Q: What does DFT-HSE06 give for substitutional Ag on the Cu site in Ca3Ni4Cu4 [I-42m] (1 of 12 replaced) (remark: doubtful: it includes the strain energy of another functional's geometry)?
A: The substitution energy is 0.10 eV.

Task: estimate the MS2 result for substitutional S on the F site (3-fold site) in LiSr3Be3B3O9F4 [R3m] (1 of 8 replaced) (remark: doubtful: it includes the strain energy of another functional's geometry).
Answer: substitution energy 6.93 eV

Q: What does DFT-r2SCAN give for substitutional As on the O site in scheelite-type zirconium silicate (1 of 16 replaced)?
A: The substitution energy is 9.38 eV.

Q: What does SCAN+rVV10 give for substitutional P on the Se site (next to 1 Ga and 3 Ni) in Ni5GaSe8 [I-4m2] (1 of 16 replaced) (remark: doubtful: it includes the strain energy of another functional's geometry)?
A: The substitution energy is 0.25 eV.

Task: estimate the DFT-r2SCAN result for substitutional Ga on the Si site (site 2 of 2) in Ti5Si4 [P41212] (1 of 16 replaced).
Answer: substitution energy 0.76 eV

Task: estimate the DFT-r2SCAN result for substitutional Bi on the Se site (site 1 of 3) in ordered Cd0.2Hg0.8Se0.6Te0.4 [C2] (1 of 9 replaced).
Answer: substitution energy 1.51 eV

Q: What does DFT-r2SCAN give for substitutional Au on the Zn site in Rh2NiZn4 [I4/mmm] (1 of 16 replaced)?
A: The substitution energy is 1.11 eV.

Task: estimate the DFT (LDA) result for substitutional Cl on the O site (next to 2 Bi and 1 In) in InBiO4 [Cmmm] (1 of 16 replaced) (remark: doubtful: it includes the strain energy of another functional's geometry).
Answer: substitution energy 0.94 eV

Q: What does DFT-PBEsol give for substitutional Mg on the Na site in sodium carbide [Immm] (1 of 16 replaced)?
A: The substitution energy is 0.86 eV.

Q: What does DFT-r2SCAN give for As substituting for Te in Rb2ZnTe2 [Ibam] (1 in 12)?
A: The substitution energy is 1.91 eV.

Task: estimate the DFT-r2SCAN result for substitutional Cu on the Ru site in MoRu4Al3 [I4/mmm] (1 of 16 replaced) (remark: doubtful).
Answer: substitution energy 0.87 eV

Q: What does PET-MAD-S 1.6 (machine-learned potential) give for substitutional Bi on the Po site in La4PoTe3 [Pm-3m] (1 of 4 replaced)?
A: The substitution energy is 0.09 eV.

Q: What does DFT-r2SCAN give for substitutional vanadium on the Fe site (next to 4 Al and 4 Fe) in D03-ordered triiron aluminide (1 of 24 replaced) (remark: doubtful: it includes the strain energy of another functional's geometry)?
A: The substitution energy is 0.15 eV.

Task: estimate the rVV10 result for substitutional Ir on the Ta site in Ta2PdS6 [C2/m] (1 of 6 replaced).
Answer: substitution energy 3.58 eV

Q: What does DFT-PBEsol give for substitutional As on the Ge site in Pd7InGe2 [Fmmm] (1 of 6 replaced)?
A: The substitution energy is 0.31 eV.

Q: What does DFT-r2SCAN give for Zn substituting for Ga in In3Ga2AlAs6 [Pmm2] (1 in 4) (remark: doubtful)?
A: The substitution energy is 0.74 eV.

Task: estimate the DFT-r2SCAN result for substitutional Nb on the Ta site in Ta2Pd3 [I4/mmm] (1 of 10 replaced).
Answer: substitution energy -0.05 eV

Task: estimate the MACE-MPA-0+D3(BJ) (machine-learned potential) result for substitutional Pb on the Ga site (site 1 of 3) in ordered Ga0.5Al0.5As [P3m1] (1 of 12 replaced).
Answer: substitution energy 1.42 eV

Q: What does r²SCAN+SOC give for Zr substituting for Ta in Ta4Mo5 [I4/mmm] (1 in 12) (remark: doubtful: it includes the strain energy of another functional's geometry)?
A: The substitution energy is 0.70 eV.

Task: estimate the DFT-PBEsol result for substitutional Li on the Zn site in Sc4Zn [I4/mmm] (1 of 5 replaced).
Answer: substitution energy 1.02 eV

Q: What does DFT (LDA) give for substitutional Cd on the Tl site in KTlO2 [R-3m] (1 of 13 replaced) (remark: doubtful: it includes the strain energy of another functional's geometry)?
A: The substitution energy is 0.81 eV.

Q: What does r²SCAN+D3(BJ) give for substitutional Pd on the Nb site in monoclinic yttrium niobate (1 of 8 replaced)?
A: The substitution energy is 11.23 eV.

Task: estimate the r²SCAN+rVV10 result for K substituting for La in LaPd4Se2 [P42/mnm] (1 in 4) (remark: doubtful).
Answer: substitution energy 2.74 eV

Q: What does DFT (LDA) give for substitutional Mg on the Al site in NbRu2Al [Fm-3m] (1 of 8 replaced) (remark: doubtful: it includes the strain energy of another functional's geometry)?
A: The substitution energy is 1.49 eV.